r²SCAN gives an O vacancy with added 2 F near the interface of amorphous HfO2 on amorphous InGaZn4O7 (1.0 Å into the amorphous HfO2 from interface 1) (remark: one site in one model; shallow levels aren't counted) a stable charge q between the valence and conduction band edges of a-InGaZn4O7 of 0.00 e.

HSE predicts that an O vacancy near the interface of amorphous Al2O3 on amorphous InGaZn4O7 (0.7 Å into the amorphous Al2O3 from interface 1, at a site bonded to 2 Al + 1 Zn) (remark: one site in one model; shallow levels aren't counted; includes a wider rearrangement of the stack; a lower structure may be missing) has a stable charge q between the valence and conduction band edges of a-InGaZn4O7 of 2 e.